The reaction O-SiMeCl2* + NH3 → O-SiMeCl(NH2)* + HCl (co-reactant's ligand exchange; following O-H* + SiMeCl3 → O-SiMeCl2* + HCl; the grafted Si is bonded to one O of the surface) on α-cristobalite SiO2(101) with 4.9 single silanols per nm² (1.63 nm² cell) was studied in r2SCAN+rVV10, where its zero-point correction to the activation barrier (from the adsorbed state) equals 0.07 eV, its zero-point correction to the transition-state energy (relative to the separated reactants) equals 0.16 eV, its zero-point correction to the adsorption energy before reaction equals 0.09 eV and its zero-point correction to the reaction energy (from the separated reactants to the separated products) equals -0.05 eV.